Q: What does PBEsol on HSE06 geometries give for an O vacancy with added F (charge +1; 1.2 Å into the amorphous HfO2 from the interface; nearest its centre are F at 0.0 Å, Hf at 2.1 Å and Hf at 2.2 Å) in a stack of amorphous HfO$_{2}$ on an amorphous SiO$_{2}$ substrate (remark: atoms' shifts narrowly missed their lab check; one small model of the interface; includes a wider rearrangement of the stack)?
A: The defect-induced O 1s core-level binding energy shift (initial-state approximation, single atom at 2.9 Å from the defect centre, lower-valued of 2 groups there) is -0.14 eV, the initial-state contribution to the defect-induced O 1s binding-energy shift ΔE$_{B}$ of an individual atom 2.9 Å from the defect center (algebraically higher of 2 distinct shifts at that distance) is 0.37 eV, the defect-induced initial-state O 1s CLS of a single atom at 3.0 Å from the centre of the defect is -0.15 eV, the defect-induced initial-state O 1s CLS of a single atom at 3.1 Å from the centre of the defect is 0.01 eV, the defect-induced O 1s core-level binding energy shift (initial-state approximation, single atom at 3.2 Å from the defect centre, lower-valued of 2 groups there) is 0.14 eV and the initial-state contribution to the defect-induced O 1s binding-energy shift ΔE$_{B}$ of an individual atom 3.2 Å from the defect center (algebraically higher of 2 distinct shifts at that distance) is 0.33 eV.

Task: estimate the PBEsol on HSE06 geometries result for a Si dangling bond (backed by two Si and one O) with P in place of the Si (charge 0; 0.5 Å into the Si from the interface; nearest its centre are P at 0.0 Å, O at 1.6 Å and Si at 2.3 Å) in a stack of Si(001)–Al$_{2}$O$_{3}$ interface (remark: atoms' shifts narrowly missed their lab check; one small model of the interface).
Answer: defect-induced initial-state O 1s CLS of a single atom at 1.6 Å from the centre of the defect 0.35 eV, defect-induced Si 2p BE shift without final-state effects (mean of 2 atoms 2.3 Å from the defect center) 0.33 eV, defect-induced initial-state O 1s CLS of a single atom at 3.2 Å from the centre of the defect -0.06 eV, defect-induced initial-state Si 2p CLS of a single atom at 3.3 Å from the centre of the defect 0.08 eV, defect-induced initial-state Al 2p CLS of a single atom at 3.3 Å from the centre of the defect -0.04 eV and defect-induced initial-state O 1s CLS of a single atom at 3.3 Å from the centre of the defect -0.04 eV

Q: What does PBEsol on HSE06 geometries give for a Si dangling bond (backed by three Si, a centre of the Pb family) with B in place of the Si (charge -1; spin moment 1 μB; 1.1 Å into the Si from the interface; nearest its centre are B at 0.0 Å, Si at 1.9 Å and Si at 2.0 Å) in a stack of SiO$_{2}$/Si(001) (model 3) (remark: atoms' shifts narrowly missed their lab check; one small model of the interface)?
A: The defect-induced initial-state O 1s CLS of a single atom at 4.2 Å from the centre of the defect is -0.30 eV.

Task: estimate the PBEsol on HSE06 geometries result for a Ga vacancy with added H (charge +2; spin moment 2 μB; 2.2 Å into the amorphous InGaZnO4 from the interface; nearest its centre are H at 0.4 Å, O at 1.3 Å and O at 1.8 Å) in a stack of SiO$_{2}$ on InGaZnO$_{4}$ (both amorphous, model 2) (remark: atoms' shifts narrowly missed their lab check; one small model of the interface; includes a wider rearrangement of the stack; atoms move off their sites).
Answer: defect-induced initial-state O 1s CLS of a single atom at 1.3 Å from the centre of the defect 1.01 eV, defect-induced initial-state O 1s CLS of a single atom at 1.8 Å from the centre of the defect -0.27 eV, defect-induced initial-state O 1s CLS of a single atom at 2.4 Å from the centre of the defect 4.76 eV, defect-induced initial-state In 3d CLS of a single atom at 2.8 Å from the centre of the defect 0.97 eV, defect-induced O 1s core-level binding energy shift (initial-state approximation, single atom at 2.9 Å from the defect centre, lower-valued of 2 groups there) 2.09 eV and initial-state contribution to the defect-induced O 1s binding-energy shift ΔE$_{B}$ of an individual atom 2.9 Å from the defect center (algebraically higher of 2 distinct shifts at that distance) 5.08 eV

Q: What does PBEsol on HSE06 geometries give for W on In's site with added H (charge +4; 4.5 Å into the amorphous In3GaZn2O8 from the interface; nearest its centre are O at 1.3 Å, W at 1.5 Å and H at 1.5 Å) in a stack of amorphous HfO$_{2}$ on an amorphous In$_{3}$GaZn$_{2}$O$_{8}$ substrate (remark: atoms' shifts narrowly missed their lab check; one small model of the interface; includes a wider rearrangement of the stack)?
A: The defect-induced initial-state O 1s CLS of a single atom at 1.3 Å from the centre of the defect is 1.17 eV, the defect-induced initial-state O 1s CLS of a single atom at 1.7 Å from the centre of the defect is 1.66 eV, the defect-induced initial-state O 1s CLS of a single atom at 2.0 Å from the centre of the defect is 1.76 eV, the defect-induced initial-state O 1s CLS of a single atom at 2.2 Å from the centre of the defect is 0.71 eV, the defect-induced initial-state O 1s CLS of a single atom at 2.5 Å from the centre of the defect is 1.40 eV and the defect-induced initial-state Zn 2p CLS of a single atom at 2.6 Å from the centre of the defect is 1.22 eV.

Q: What does PBEsol on HSE06 geometries give for interstitial H (charge 0; spin moment 1 μB; 1.4 Å into the amorphous SiO2 from the Si/SiO2 interface at the channel's upper face; nearest its centre are H at 0.0 Å, Si at 1.5 Å and O at 2.5 Å) in a stack of HfO2/SiO2 on Si(001) (remark: atoms' shifts narrowly missed their lab check; one small model of the interface)?
A: The defect-induced initial-state O 1s CLS of a single atom at 3.6 Å from the centre of the defect is 0.03 eV, the defect-induced Si 2p BE shift without final-state effects (mean of 2 atoms 3.7 Å from the defect center) is -0.02 eV, the defect-induced initial-state O 1s CLS of a single atom at 3.7 Å from the centre of the defect is -0.01 eV, the defect-induced initial-state O 1s CLS of a single atom at 3.9 Å from the centre of the defect is 0.04 eV, the defect-induced initial-state O 1s CLS of a single atom at 4.0 Å from the centre of the defect is 0.00 eV and the defect-induced initial-state Si 2p CLS of a single atom at 4.2 Å from the centre of the defect is 0.03 eV.

Task: estimate the PBEsol on HSE06 geometries result for Sn on Ga's site with added F (charge 0; 2.8 Å into the amorphous InGaZnO4 from the interface; nearest its centre are O at 1.5 Å, Ga at 1.7 Å and O at 1.8 Å) in a stack of amorphous Al$_{2}$O$_{3}$ on an amorphous InGaZnO$_{4}$ substrate (remark: atoms' shifts narrowly missed their lab check; one small model of the interface; includes a wider rearrangement of the stack).
Answer: defect-induced initial-state O 1s CLS of a single atom at 3.0 Å from the centre of the defect 0.12 eV, defect-induced O 1s core-level binding energy shift (initial-state approximation, single atom at 3.3 Å from the defect centre, lower-valued of 2 groups there) 0.01 eV, initial-state contribution to the defect-induced O 1s binding-energy shift ΔE$_{B}$ of an individual atom 3.3 Å from the defect center (algebraically higher of 2 distinct shifts at that distance) 0.38 eV, defect-induced initial-state O 1s CLS of a single atom at 3.5 Å from the centre of the defect -0.45 eV, defect-induced initial-state Ga 2p CLS of a single atom at 3.9 Å from the centre of the defect -0.15 eV and defect-induced initial-state O 1s CLS of a single atom at 3.9 Å from the centre of the defect 0.05 eV

Q: What does PBEsol on r²SCAN geometries give for Al on Zr's site (3.1 Å into the orthorhombic Hf0.5Zr0.5O2 from the electrode's outer plane that the polarization points away from; nearest its centre are Al at 0.0 Å, O at 1.8 Å and O at 1.8 Å) in a stack of orthorhombic Hf$_{0.5}$Zr$_{0.5}$O$_{2}$ slab between the (111) surfaces of two TiN electrodes, with a further 5.6 O atoms per square nanometre (remark: atoms' shifts narrowly missed their lab check; one small model of the interface; the oxide has a head-to-head domain wall)?
A: The initial-state contribution to the defect-induced O 1s binding-energy shift ΔE$_{B}$ of an individual atom 3.5 Å from the defect center (algebraically higher of 2 distinct shifts at that distance) is -0.01 eV, the defect-induced initial-state Hf 4f CLS of a single atom at 3.5 Å from the centre of the defect is 0.00 eV and the defect-induced initial-state Zr 3d CLS of a single atom at 3.6 Å from the centre of the defect is 0.01 eV.

Q: What does PBEsol on HSE06 geometries give for a Si dangling bond (backed by three O) with B in place of the Si (charge 0; 4.1 Å into the amorphous SiO2 from the interface; nearest its centre are B at 0.0 Å, O at 1.4 Å and O at 1.4 Å) in a stack of SiO$_{2}$ on the (110) surface of Si$_{0.75}$Ge$_{0.25}$ constrained in plane to the silicon lattice (remark: atoms' shifts narrowly missed their lab check; one small model of the interface)?
A: The defect-induced initial-state O 1s CLS of a single atom at 3.4 Å from the centre of the defect is 0.03 eV, the defect-induced O 1s BE shift without final-state effects (mean of 2 atoms 3.5 Å from the defect center) is 0.01 eV, the defect-induced initial-state O 1s CLS of a single atom at 3.6 Å from the centre of the defect is -0.02 eV, the defect-induced initial-state O 1s CLS of a single atom at 3.7 Å from the centre of the defect is 0.02 eV, the defect-induced initial-state O 1s CLS of a single atom at 3.8 Å from the centre of the defect is 0.02 eV and the defect-induced initial-state O 1s CLS of a single atom at 3.9 Å from the centre of the defect is 0.04 eV.

Q: What does PBEsol on HSE06 geometries give for an O vacancy (charge +1; spin moment 1 μB; 3.2 Å into the amorphous HfO2 from the interface; nearest its centre are Hf at 2.1 Å, Hf at 2.2 Å and Hf at 2.4 Å) in a stack of Si(001)–HfO$_{2}$ interface (remark: atoms' shifts narrowly missed their lab check; one small model of the interface)?
A: The initial-state contribution to the defect-induced O 1s binding-energy shift ΔE$_{B}$ of an individual atom 2.8 Å from the defect center (algebraically higher of 2 distinct shifts at that distance) is 0.33 eV, the defect-induced O 1s BE shift without final-state effects (mean of 2 atoms 2.9 Å from the defect center) is 0.37 eV, the defect-induced initial-state O 1s CLS of a single atom at 3.0 Å from the centre of the defect is 0.29 eV, the defect-induced initial-state O 1s CLS of a single atom at 3.1 Å from the centre of the defect is 0.21 eV, the defect-induced initial-state O 1s CLS of a single atom at 3.2 Å from the centre of the defect is 0.29 eV and the defect-induced initial-state O 1s CLS of a single atom at 3.3 Å from the centre of the defect is 0.24 eV.

Q: What does PBEsol on HSE06 geometries give for an O vacancy with added 2 F (charge +1; spin moment 1 μB; at the interface; nearest its centre are F at 1.0 Å, Hf at 1.5 Å and F at 1.6 Å) in a stack of (100)-oriented orthorhombic Hf$_{0.5}$Zr$_{0.5}$O$_{2}$ on amorphous SiO$_{2}$ (remark: atoms' shifts narrowly missed their lab check; one small model of the interface; the alloy is an ordered stand-in)?
A: The defect-induced initial-state O 1s CLS of a single atom at 2.9 Å from the centre of the defect is 0.30 eV, the defect-induced initial-state Zr 3d CLS of a single atom at 3.0 Å from the centre of the defect is 0.24 eV, the defect-induced initial-state O 1s CLS of a single atom at 3.1 Å from the centre of the defect is 0.02 eV, the defect-induced initial-state Si 2p CLS of a single atom at 3.2 Å from the centre of the defect is 0.11 eV, the defect-induced initial-state O 1s CLS of a single atom at 3.2 Å from the centre of the defect is 0.06 eV and the defect-induced initial-state O 1s CLS of a single atom at 3.3 Å from the centre of the defect is 1.18 eV.

Q: What does PBEsol on HSE06+D3(BJ) geometries give for interstitial H (charge +1; 5.4 Å into the amorphous HfO2 from the interface; nearest its centre are H at 0.0 Å, O at 1.0 Å and O at 1.7 Å) in a stack of non-crystalline HfO$_{2}$ on top of a single MoS$_{2}$ monolayer (remark: atoms' shifts narrowly missed their lab check; one small model of the interface)?
A: The defect-induced initial-state O 1s CLS of a single atom at 1.0 Å from the centre of the defect is 1.32 eV, the defect-induced initial-state O 1s CLS of a single atom at 1.7 Å from the centre of the defect is 0.33 eV, the defect-induced initial-state O 1s CLS of a single atom at 2.4 Å from the centre of the defect is 0.20 eV, the defect-induced initial-state Hf 4f CLS of a single atom at 2.6 Å from the centre of the defect is 0.31 eV, the defect-induced initial-state O 1s CLS of a single atom at 2.6 Å from the centre of the defect is 0.18 eV and the defect-induced initial-state Hf 4f CLS of a single atom at 2.7 Å from the centre of the defect is 0.18 eV.